First-principles data

Calculations on diffusion of the substitutional Mo–Ni-vacancy pair along the Σ3 (112)[1-10] STGB of CsCl-type NiAl with r2SCAN meta-GGA (remark: not checked against measurements) yield an energy of the defect at the boundary minus that of the same defect in bulk NiAl of -0.35 eV.